Simulation summary

scalar-relativistic PBE0 run on Li–Tl pair (neutral atoms, isolated), lowest electronic state found, classical scattering by the repulsive part of the potential, by centre-of-mass energy (remark: not checked against measurements) finished: cross section for momentum transfer at an energy of 100 eV = 2.40 Å², cross section for momentum transfer at an energy of 300 eV = 1.27 Å², cross section for momentum transfer at an energy of 1000 eV = 0.563 Å², cross section for momentum transfer at an energy of 3000 eV = 0.237 Å²
RPBE on rescaled rev-vdW-DF2 geometries run on O in place of one Zr atom 4.6 Å below the Si-terminated ZrSi2(021) surface, axes c < a < b, O relaxes off the site (remark: the same calculation in rev-vdW-DF2 missed its lab check on pure metals) finished: substitutional formation energy E_f (μ_O from gaseous H2O minus H2, μ_Zr from bulk solid Zr) = 4.48 eV
DFT (r2SCAN) run on amorphous phase of In-Ga-Zn-O with 2:1:2 cation stoichiometry, In atom (neighbours O at 2.06, 2.07, 2.09, 2.21 and 2.31 Å; nearest metal Zn at 2.92 Å; 5.73 Å from the defect) at an O vacancy holding one H (charge 0; as H on metal; the missing O was bonded to 1 In, 1 Ga and 1 Zn; nearest metals Ga at 1.8 Å, Zn at 1.9 Å, In at 2.7 Å, Zn at 3.0 Å and Zn at 3.3 Å) (remark: a learned potential made the glass; it may ionize in a larger cell; this form is never the stable one in HSE06) finished: s-orbital spin population in the atom's PAW sphere = 0.005 electrons, atomic p spin population (PAW sphere) = 0.002 electrons, spin-up minus spin-down d occupation in the atom's PAW sphere = 0.002 electrons
RPBE//rev-vdW-DF2 run on Ru(hfac)(CO) adsorbed on Ru(0001), hfac: hexafluoroacetylacetonate (remark: the same calculation in rev-vdW-DF2 missed its lab check) finished: ΔEf (vs. Ru(s), CH4(g), H2O(g), HF(g), H2(g)) = 13.70 eV
RPBE//r2SCAN+rVV10 run on Ge(110) with a single hydrogen atom chemisorbed on each first-layer germanium atom, etch step (*Ge)(*GeH)2GeH + HF(g) → (*GeH)2GeHF + *GeH (HF breaking the Ge-Ge back bond), 1.36 nm² cell (remark: r2SCAN+rVV10 missed its lab check on barriers) finished: activation energy Ea with respect to the adsorbed reactant state = 1.77 eV, ΔETS vs. isolated reactants = 1.78 eV, reverse activation energy = 1.43 eV
a mean-field microkinetic model on r2SCAN+rVV10//rev-vdW-DF2 (worse than guessing on published processes) run on thermal ALD of Mo on Mo(110) from Mo(PhEt)2, then chd, doses: 10 Pa for 2 s then 100 Pa for 10 s, with 5 s purges, PhEt: ethylbenzene, chd: 1,3-cyclohexadiene (remark: this model missed its lab check; the model has no sink for the precursor's carbon, so any that stays limits growth; no growth of Mo, with solid C favoured; that may be false, as this functional puts deposition too far uphill) finished: net growth per cycle (GPC) of Mo at 300 °C = 0.00 atoms/nm², net growth per cycle (GPC) of Mo at 400 °C = 0.00 atoms/nm²
HSE06 ΔSCF on r2SCAN+rVV10 geometries run on amorphous Al2O3 with 7.2 OH per nm², C atom (bonded to O and 3 C) of intact adsorbed tBuOH, coverage 0.90 per nm² (remark: not checked against measurements; one small patch, and a learned potential made the glass; the surface is metastable, as it has a lower form) finished: core-level C 1s binding-energy shift (relative to C bonded to O and 3 C in gaseous tBuOH) = 0.67 eV
r2SCAN+rVV10 run on short-circuited SrRuO3/PbTiO3/SrRuO3 (001) capacitor with a tetragonal P4mm film and RuO2-terminated electrodes, 21 cation planes thick, ending in PbO, cubic perovskite SrRuO3 strained to fit the film, abrupt single-domain model, planes counted from the interface that the polarization points away from (remark: not checked against measurements) finished: layer-averaged cation Bader charge (cation layer 1) = 1.46 e, layer-averaged cation Bader charge (cation layer 2) = 2.30 e, layer-averaged cation Bader charge (cation layer 3) = 1.43 e, layer-averaged cation Bader charge (cation layer 4) = 2.30 e, layer-averaged cation Bader charge (cation layer 5) = 1.43 e, layer-averaged cation Bader charge (cation layer 6) = 2.30 e
hybrid DFT (HSE06) run on alpha-quartz SiO2 [P3221], C on O's site next to N on O's site, charge 0, spin 1/2, about C1 symmetry finished: combined contribution of all carbon atoms to the net spin magnetisation = 0.67 electrons, combined contribution of all nitrogen atoms to the net spin magnetisation = 0.17 electrons, combined contribution of all oxygen atoms to the net spin magnetisation = 0.09 electrons, combined contribution of all silicon atoms to the net spin magnetisation = 0.07 electrons
r2SCAN + transition-state theory with r2SCAN vibrations run on pentamolybdenum trisilicide [I4/mcm], molybdenum–silicon divacancy (remark: this method missed its lab check on diffusion in compounds; a lower path may exist) finished: log10 of the defect diffusivity in the basal plane in cm²/s at 300 °C = -27.6
B2GP-PLYP-D3(BJ)//ωB97X-D3(BJ) run on gas-phase dissociation SbH2Ph → SbHPh + H (remark: not checked against measurements) finished: bond dissociation energy at 0 K = 2.66 eV
rev-vdW-DF2 run on (0001) facet of Ti5Si3, Si/Ti-terminated, with adsorbed OH, 1.44 nm² cell finished: work function at a coverage of 2.1 per nm² = 3.52 eV, work function at a coverage of 4.2 per nm² = 4.00 eV, layer-averaged Bader charge of the adsorbates at a surface density of 4.2 nm⁻² = -0.64 e, work function at a coverage of 6.3 per nm² = 4.19 eV, layer-averaged Bader charge of the adsorbates at a surface density of 6.3 nm⁻² = -0.63 e
rev-vdW-DF2 on r2SCAN+rVV10 geometries run on Rh single atom on defective free-standing 1H-MoS2 monolayer with a seven-atom vacancy (1 Mo + its 6 S neighbours) (remark: the same calculation in r2SCAN+rVV10 missed its lab check; includes a lasting relaxation of the sheet; the empty opening is metastable) finished: maximum binding energy over all sites, relative to the free atom (positive = bound) = 7.72 eV, relative energy of the deepest site (zero: adatom on pristine sheet) = -4.43 eV
DD-r2SCAN run on bromellite (beryllium oxide), V_Be defect, in its lowest form at each charge (remark: not checked against measurements) finished: V_rel (q = -1, EF = VBM) = 3.6 Å³, relaxation volume at charge -1, Fermi level at the bottom of the conduction band = -4.6 Å³, strain derivative of the defect formation energy, dE_f/dε, for biaxial tension in the (001) plane, q = -1, EF at the VBM = -202 meV/%, slope of defect formation energy vs. tensile strain, uniaxial stress along [100], charge -1, Fermi level at the valence band edge = -76 meV/%
DFT (r2SCAN) run on zinc-blende gallium arsenide, Ti_i defect, in its lowest form at each charge finished: V_rel (q = +2, EF = VBM) = 16.3 Å³, relaxation volume at charge +2, Fermi level at the bottom of the conduction band = 51.8 Å³, strain derivative of the defect formation energy, dE_f/dε, for biaxial tension in the (001) plane, q = +2, EF at the VBM = -85 meV/%, rate of change of the formation energy with uniaxial-stress tensile strain along [110], q = +2, Fermi energy at the valence band edge, lowest value over orientations = -45 meV/%, formation energy change per unit tensile strain under [110] uniaxial stress, highest value over orientations, q = +2, EF at the valence band maximum = -38 meV/%
RPBE run on a Si dangling bond (backed by three O) near the interface of SiO2 on Si(001), 3.1 Å into the amorphous SiO2 from interface 1, total charge 0, reaction: Si• + H2 → Si-H + H (remark: one path at one site in one model; an end point may not be fully relaxed; the same calculation in HSE06 missed its lab check) finished: initial-state energy on the reaction path, measured from the bare neutral dangling bond and isolated H2 = 0.06 eV, apparent activation energy relative to the separated neutral dangling bond and gas-phase H2 = 0.62 eV, reaction energy from isolated reactants to isolated products = 0.46 eV
r2SCAN+rVV10 run on anatase TiO2 with 1 Al for Ti and 1 P for Ti in 16 formula units, lowest arrangement found, stress-free, space group P1 (remark: not checked against measurements) finished: shortest lattice parameter = 3.714 Å, middle lattice parameter = 3.795 Å, largest of the lattice constants a, b and c = 9.618 Å, V/Z = 33.89 Å³, largest atomic shift from an ideal position = 0.63 Å
HSE06-D3(BJ)//r2SCAN+rVV10 run on amorphous InGaZnO4 with a surface OH concentration of 6.9 per nm², reaction O-H* + O-W(NtBu)2(NMe2)* → (O)2W(NtBu)2* + HNMe2 (later ligand exchange; following O-H* + W(NtBu)2(NMe2)2 → O-W(NtBu)2(NMe2)* + HNMe2; the grafted W is bonded to one O and one OH of the surface), 1.16 nm² cell (remark: not checked against measurements; includes a rearrangement after desorption; one patch of a glass that a learned potential made) finished: desorption energy of the gaseous product = -0.53 eV
HSE06-D3(BJ)//r2SCAN+rVV10 run on amorphous Si3N4 with 4.3 NH2 and 4.3 NH per 100 Å² of surface, reaction [C3H4F3S]* + MoO2Cl2 → Cl* + [C3H4F3S]MoO2Cl at a full inhibitor layer of CF3C2H4SH (bound by CF3C2H4SH + NH2* → C3H4SF3* + NH3; 3.4 per nm²), 1.16 nm² cell (remark: not checked against measurements; from a constrained structure, not a true saddle; its edge-sharing tetrahedra may be unusually reactive; one patch of a glass that a learned potential made; the slab has a lower form; the true top may be higher) finished: saddle-point energy relative to the isolated reactants = -0.23 eV, reaction barrier from the adsorbed state = 0.30 eV
RPBE//r2SCAN+rVV10 run on alpha-AlF3 (01-12) slab with one surplus AlF3 formula unit on the surface, reaction Al(py)2* + 3 F* → AlF3(py)2(g) (py = pyridine) at the added Al atom (originally bonded to 5 F), 1.92 nm² cell (remark: not checked against measurements; a state may be metastable; crowded by its periodic images) finished: etch product desorption energy = 0.92 eV
DFT (r2SCAN) run on amorphous phase of In-Ga-Zn-O with 1:1:2 cation stoichiometry, O atom (bonded to 1 In, 1 Ga and 1 Zn; 3.23 Å from the defect) at an O vacancy (charge 0; the missing O was bonded to 1 In, 1 Ga and 1 Zn; nearest metals Ga at 1.4 Å, In at 1.8 Å, Zn at 2.4 Å, Zn at 3.2 Å and Zn at 3.3 Å) (remark: not checked against measurements; a learned potential made the glass; with the core hole its sign may differ) finished: O 1s binding energy shift without final-state effects, relative to the O average in the defect-free film = -0.46 eV, O 1s BE shift (initial state only, same atom, defective minus pristine) = -0.18 eV
r2SCAN on r2SCAN+rVV10 geometries run on bare RuAl(110), surface Al atom (bonded to 6 Ru and Al, and to O of the adsorbate; 0.2 Å above the adsorbate-free surface's top heavy atom) beside reacted RuO4 (split into O2Ru (on Al and Ru) and 2 × O (on Al and Ru)), coverage 1.00 per nm² (remark: other products may be lower) finished: ground-state Bader charge of Al = 1.89 e, net Bader charge of the core-ionized aluminum atom, core-hole charge included = 0.87 e
ωB97M-V//ωB97X-D3(BJ) run on cleavage of free C2H5Cl⁺ into CH2ClCH2 and H with the charge retained on the H fragment, parent molecule: chloroethane (remark: not checked against measurements) finished: reaction energy for dissociation at 0 K = 6.93 eV
ωB97M-V/SMD//B3LYP-D4 run on INT2 for Si–O cleavage by HF in the SiO2 cluster model Si(OSiH3)2Cl-OSiH3 in aqueous solution, 3 further explicit waters, etchant at 1 mol/L, associative path; at this point: adduct (remark: a structure keeps a stray imaginary mode) finished: Wiberg bond order between the central Si and the leaving O = 0.45, IAO net charge q(Si) of the central atom = 1.83 e, IAO-derived partial atomic charge on the O being displaced = -0.87 e, WBI(Si–F, new bond) = 0.61
r2SCAN+rVV10 run on isolated Cu adatom at the A-type step (square microfacet) of Ni(111) (remark: this method missed its lab check on metal adatoms) finished: step-foot adsorption energy, E_ads = E(slab+atom) − E(slab) − E(atom) = -4.090 eV
harmonic transition-state theory on r2SCAN+rVV10//rev-vdW-DF2 run on loss of one Cl from adsorbed cyclopentadienyltitanium trichloride to AlH3* producing CpTiCl2* and AlH3Cl* on Al-terminated γ-TiAl(110) (remark: the same calculation in rev-vdW-DF2 missed its lab check on barriers; the energy of spin polarization is rev-vdW-DF2's; the path may rise further; only an estimate, as no saddle converged; the slab's lower magnetic state isn't used; further bonds break past the saddle) finished: log10 of the forward rate constant in site⁻¹ s⁻¹ at 200 °C and unit coverages = 8.5, log10 of the forward rate constant in site⁻¹ s⁻¹ at 300 °C and unit coverages = 9.2, log10 of the forward rate constant in site⁻¹ s⁻¹ at 400 °C and unit coverages = 9.6
r2SCAN+rVV10 run on non-crystalline SiOCN with 11 atom % H (represented by Si40O40N18C10H14), one N2 molecule, at one cell's lowest site, centred 2.8 Å from the nearest atom of the undisturbed glass, closest contact N to H 2.56 Å (remark: not checked against measurements; the glass is a bond-switching model; for the intact gas, which may also react with the glass) finished: ΔE_sol (free gas → dissolved state, negative if exothermic) = -0.30 eV, ZPE correction to E_sol = 0.02 eV
r2SCAN+rVV10 run on HfCl4/chlorinated m-HfO2(-111) with 2.3 terminal + 6.9 bridging Cl nm⁻², coverage 0.76 per nm², intact finished: adsorbate charge state from Bader charge analysis (net charge, electron gain negative) = -0.03 e, vacuum level shift ΔE_vac due to adsorption = 0.71 eV
scalar-relativistic r2SCAN run on Zr–Bi pair (neutral atoms, isolated), lowest electronic state found, spin-unrestricted finished: ⟨S²⟩ at 2.4 Å = 0.77
ωB97X-D3(BJ) run on gaseous CdCl⁻, singlet, anion of: cadmium monochloride finished: E_ZPE = 0.011 eV, harmonic frequency = 179 1/cm
PBE0-D3(BJ)/SMD//B3LYP-D4 run on hydrolysis of the Ge–O bond of Ge(OH)3-OSi(OH)3 (a cluster model of SiGe oxide) in aqueous solution, 3 further explicit waters, in pure water, associative path (remark: this method missed its lab check) finished: effective activation Gibbs energy at 25 °C (maximum rise above the lowest preceding minimum, reactants included) = 45.2 kJ/mol, log10(k_Eyring/s⁻¹) per bond at 25 °C in pure water = 4.9
ωB97M-V//ωB97X-D3(BJ) run on dissociative electron ionisation of an isolated Ta(SH)2 molecule into Ta(SH)⁺, neutral SH and 2 outgoing electrons (remark: not checked against measurements; a ground state's spin is unsure) finished: 0 K thermochemical threshold energy = 11.26 eV